Calculated properties

When the (110) surface of HfZrMoZn (space group P4mm) (7.1 Å film) is calculated with r2SCAN, the mean nearest-neighbour distance is 2.797 Å, the extent of the slab's atomic coordinates along the surface normal is 4.817 Å and the smallest interatomic separation is 2.741 Å.

When a sheet of BiSbSTe2 (space group Cm) (2 layers) is calculated with rev-vdW-DF2, the mean nearest-neighbour distance is 2.904 Å, the distance between the outermost atomic planes is 17.20 Å and the avg. interlayer spacing is 9.927 Å.

We ran r2SCAN on the (311) surface of VRh3 (space group Pm-3m) (4.5 Å film) and found that its mean nearest-neighbour distance is 2.272 Å, its extent of the slab's atomic coordinates along the surface normal is 2.840 Å and its smallest interatomic separation is 2.158 Å.

We ran PBEsol on the (100) surface of Au6Cu3Ga2 (space group P-1) (9.1 Å film) and found that its mean nearest-neighbour distance is 2.556 Å, its extent of the slab's atomic coordinates along the surface normal is 7.432 Å and its smallest interatomic separation is 2.465 Å.

We ran r2SCAN on a (101)-oriented surface of Ti-Mo-Al compound Ti₃Mo₂Al (space group No. 123) (12.1 Å film) and found that its mean nearest-neighbour distance is 2.626 Å, its extent of the slab's atomic coordinates along the surface normal is 10.68 Å and its smallest interatomic separation is 2.488 Å.

We ran PBEsol on the (100) surface of Sn4GeSe5 (space group I4) (13.9 Å film) and found that its mean nearest-neighbour distance is 2.715 Å, its extent of the slab's atomic coordinates along the surface normal is 12.76 Å and its smallest interatomic separation is 2.499 Å.

When a (010)-oriented surface of indium gallium phosphide InGaP₂ (space group No. 8) (8.0 Å film) is calculated with HSE06, the mean nearest-neighbour distance is 2.393 Å, the extent of the slab's atomic coordinates along the surface normal is 6.614 Å and the smallest interatomic separation is 2.326 Å.

We ran r²SCAN+D3(BJ) on a 2D sheet of GaSF (space group No. 156) (4 layers) and found that its mean nearest-neighbour distance is 1.923 Å, its distance between the outermost atomic planes is 18.39 Å and its avg. interlayer spacing is 5.231 Å.